When N2H4 adsorbed on bare Cu(100) (coverage 0.99 per nm², intact) is calculated with r2SCAN+rVV10, the shortest bond from adsorbate N to surface Cu is 2.11 Å, the largest change in N-N bond length on adsorption is 0.011 Å and the largest change in N-H bond length on adsorption is 0.008 Å.